BaMg2GaSi (I4mm), (103) surface
functional: r2SCAN
remark: on the MgSi side of (103), next to Ba and Si
DFT-r2SCAN reaction barrier for H2 dissociation from the adsorbed molecular precursor: 0.40 eV
r2SCAN H2(g) dissociative chemisorption barrier: 0.32 eV
ETS(H2 dissociation, r²SCAN): 0.32 eV

CaCu2In (Pmma)
functional: r2SCAN
E_f: -0.3 eV/atom

Mo2O4(PO4) (P2_12_12_1)
functional: r2SCAN+U
mean atomic volume: 14 Å3/atom

Sm3AgN (Imma)
functional: r2SCAN
calculated density: 8.16 g cm⁻³
energy above the convex hull of competing phases: -16 meV/atom
N(EF): 0.70 per eV per atom

PbB2Se4 (I422)
functional: r2SCAN
E_f: -0.3 eV/atom

C36 MgNi2, (10-10) facet
functional: r2SCAN
remark: on (10−10), C next to Ni, O to Mg and Ni
r2SCAN energy of CO2 fragments coadsorbed on neighboring sites: -1.84 eV

CuMgInTe3 (C2221), (011) surface
functional: r2SCAN+rVV10
valence band maximum below the vacuum level: 5.1 eV

cristobalite-type boron arsenate
functional: r2SCAN+rVV10
energy separation to the next conduction band at the CBM: 2.98 eV
smallest separation ΔE_min to the next band for near-edge hole states: 0.00 eV
mh* along the lightest direction: 2.52 m₀
hole effective mass in the heaviest direction: 3.39 m₀
magnitude of the exchange splitting of the valence band edge: 0.00 eV
vertical energy spacing from the valence band edge to the next band below: 0.30 eV

TaAlB (Cmcm)
functional: r2SCAN
E_f: -0.6 eV/atom

MnAl3 (Pnma), spin-restricted
functional: r2SCAN
calculated density: 3.89 g cm⁻³
cohesive energy per atom: 3.58 eV/atom
N(EF): 0.134 per eV per atom
measured: MnAl3 (phase not stated): density 3.896 g/cm³ (X-ray)

SrTa2O6 (Pm-3), (111) surface
functional: r2SCAN+rVV10
electron affinity (semilocal DFT): 3.56 eV
semi-local DFT ionization potential (IP): 6.18 eV

La11Rh4In9 (Cmmm)
functional: r2SCAN+rVV10
modulus of rigidity: 29 GPa
Young's modulus of elasticity: 74 GPa